{"formula": "ordered Ba0.5Ca0.5In2AsP", "sg": "#164", "xc": "HSE06 hybrid DFT", "calculated minimum direct band gap [eV]": 0.68}
{"formula": "Zr6In2N", "sg": "#225", "case": "(100)-oriented surface", "xc": "r2SCAN meta-GGA", "γ_surf [J m⁻²]": 1.6}
{"formula": "Ta2W2B", "sg": "#63", "xc": "a learned potential, harmonic, on a structure that the potential relaxed and DFT didn't", "lowest zone-center optical phonon frequency (MLIP, imaginary shown as negative) [cm⁻¹]": 64, "ML-potential frequency of the top Gamma-point phonon excluding the LO shift [cm⁻¹]": 630, "MLIP-predicted frequency of the softest cell-doubling mode (negative for an unstable mode) [cm⁻¹]": 32, "MLIP minimum phonon frequency ω_min (negative if imaginary, otherwise 0) [cm⁻¹]": 0, "maximum phonon frequency (machine-learning potential) [cm⁻¹]": 659, "average phonon frequency from a machine-learning interatomic potential [cm⁻¹]": 246}
{"formula": "RuTe2 (ruthenium ditelluride)", "sg": "#205", "case": "temperature: 300", "xc": "Boltzmann equation in PET-MAD, on a structure that the potential relaxed and DFT didn't", "proportion of lattice thermal conductivity due to interband phonon tunnelling at room temperature (Boltzmann transport, machine-learned interatomic potential) [%]": 1.70, "MLIP-BTE ratio of four-phonon to total scattering for heat-conducting modes at room temperature [%]": 7.4, "Λ at κ_cum/κ_L = 0.5 (MLP-based phonon BTE, 300 K) [nm]": 51.1, "lattice thermal conductivity along the a axis at room temperature from the Boltzmann transport equation with a machine learning interatomic potential [W/mK]": 13.65, "lattice thermal conductivity κ_b at room temperature from BTE calculations with an ML potential [W/mK]": 13.65, "c-axis lattice thermal conductivity at room temperature from the Boltzmann transport equation with a machine-learned potential [W/mK]": 13.65}
{"formula": "CaThNb2O8", "sg": "#5", "xc": "r2SCAN meta-GGA", "net spin moment [μ_B/atom]": 0.0}
{"formula": "In2TeO6", "sg": "P321", "case": "(03-32) surface", "xc": "r2SCAN meta-GGA", "γ_surf [J m⁻²]": 1.4}
{"formula": "Ag2BiNi2V2O8(AsO4)", "sg": "#142", "case": "double counting: following, kelvin: 600", "xc": "PBEsol+DMFT at 600 K", "share of the density of states projected onto magnetic ions at the poorer gap edge in dynamical mean-field theory (0 if there is no gap or a wide band sets it) [%]": 0.00}
{"formula": "CaNb2O6 (calcium metaniobate)", "sg": "#147", "xc": "r²SCAN+U", "bulk modulus B_0 [GPa]": 106}
{"formula": "CuIrTe2", "sg": "#164", "xc": "DFT (PBEsol)", "volume per atom [Å³ per atom]": 20}
{"formula": "ordered Hg0.5Zn0.5SnP2", "sg": "#121", "xc": "HSE06 hybrid DFT", "calculated band gap [eV]": 0.8}
{"formula": "Ba4InO", "sg": "#63", "xc": "r2SCAN meta-GGA", "remark": "only rough, in a semimetal", "plasma frequency anisotropy ω_p,mid/ω_p,max along the principal axes": 0.91}
{"formula": "MgGa2SiAs4", "sg": "Pmn21", "xc": "r²SCAN+rVV10", "net spin moment [μ_B/atom]": 0.0}